Within r²SCAN+D4, Y3C [R-3m, rhombohedral] (remark: the magnetic order is undecided) is found to have a largest atomic moment of 0.22 μB, a magnetisation of 0.07 T and a size of the spin polarisation at Fermi level of 23 %.
CaNiP2O7 [P-1, triclinic] was studied in r²SCAN+U, where its formation energy equals -2.60 eV/atom.
Ag2HgSiSe4 [I-42m, tetragonal] was studied in HSE06 with spin-orbit coupling, where its calculated band gap equals 0.91 eV.
Within r²SCAN+rVV10, wolframite-type magnesium tungstate is found to have a formation energy of -2.70 eV/atom. Measurements on it find a formation enthalpy of -366.3 kcal/mol, or -2.647 eV/atom (298 K).
Within r²SCAN, Cu2CdSiS4 [I-42m, tetragonal] is found to have a formation energy of -0.65 eV/atom.
Within r²SCAN, Zr4Co [I4/mmm] is found to have a volume of 20.5 Å³/atom.
NiTi8Sn7F48 [Fm-3m, cubic] was studied in PBE0 (remark: the magnetic order is undecided), where its magnetic moment equals 0.03 μB/atom.
Within r²SCAN+rVV10, ZnIn2GeN4 [Pmn21] is found to have a bulk modulus of 161 GPa.
Within r²SCAN, ZrGa [I4_1/amd, tetragonal] is found to have a bulk modulus of 123 GPa.
Within r²SCAN, the point defect He_i in Ti6CoAs2 [P-62m, hexagonal] is found to have a binding energy of one added He atom of -2.84 eV, a volume that one added He atom takes up of 5.0 Å³ and a change of the cell's net moment with one He atom added of 0.28 μB.
Within r²SCAN, rock-salt indium arsenide [Fm-3m, cubic] is found to have a magnetic moment of 0.00 μB/atom.
Within r²SCAN, Nd2CuSn6(111) [Cmmm, orthorhombic] is found to have a surface energy of 0.83 J/m2.
CaNd5In3(0001) [P-62m, hexagonal] was studied in r²SCAN, where its surface energy equals 0.96 J/m2.
CsBiO2 [C2/c, monoclinic] was studied in HSE06, where its calculated band gap equals 3.41 eV.
Cu3Au-type Mg3In(111) was studied in r²SCAN, where its work function equals 3.79 eV.
Within r²SCAN, Pd2B [Pnnm] is found to have an elongation of the equilibrium shape of 1.12, a flatness of the equilibrium shape of 1.03, a share of the equilibrium shape on its main form of face of 25 %, a mean surface energy of the equilibrium shape of 1.627 J/m², a formation energy of a 5 nm particle of -0.114 eV per atom and a sphericity of the equilibrium shape of 0.95.
Within r²SCAN, ZrTa2C2 [R-3m, rhombohedral] is found to have a formation energy of -0.82 eV/atom.
BiScTe3(11-20) [R3m, rhombohedral] was studied in the study of adsorption in HSE06+D4 (starting from r²SCAN+rVV10's structures), where its adsorption energy of CO by HSE06+D4 equals -0.84 eV.
Within DD-RSH-CAM with spin-orbit coupling, AgAl3As2Se2 [P-4m2, tetragonal] is found to have a calculated excess of the least direct gap over the band gap by DD-RSH-CAM of 0.00 eV.
Within PBEsol, CoNiAs2 [P-3m1] is found to have a volume of 13.5 Å³/atom.
Zr4PtGa [P4/mcc, tetragonal] was studied in r²SCAN, where its volume equals 20.4 Å³/atom.
Within r²SCAN, NaAg7Cr8Hf8S32(101) [Fmm2, orthorhombic] is found to have a surface energy of 0.68 J/m2.
Within r²SCAN, Zr4Cd2O [C2/m, monoclinic] is found to have a volume of 19.4 Å³/atom.
HgHfF6 [R-3, rhombohedral] was studied in r²SCAN, where its formation energy equals -3.11 eV/atom.